MgPdAl in No. 57 | r2SCAN meta-GGA | mean atomic volume: 17.1 Å³ per atom
YZr3Fe8 in No. 160 | r2SCAN + SOC | MAE per unit volume: 0.029 MJ/m³ | MCA energy: 0.0042 meV per magnetic atom | μ₀H_K: 0.083 T | κ (magnetic hardness): 0.22 | theoretical maximum energy product: 53 kJ/m³ | spin-only magnetisation: 0.89 T
Ac2Ni2Se in No. 166 | r2SCAN+rVV10 | 450 nm reflectance: 37 % | 550 nm reflectance: 40 % | 633 nm reflectance: 42 % | 650 nm reflectance: 43 %
Ba3Au2Sn2 in No. 12 | r2SCAN meta-GGA | CIELAB lightness L*: 71 | CIELAB a*: -2 | CIELAB b*: 4 | CIE 1976 a,b chroma: 5